Calculated properties

PET-OMat-S (machine-learned potential) gives AlGa<sub>2</sub>N<sub>3</sub> (space group Cc, No. 9) a V/N of 11 Å3/atom.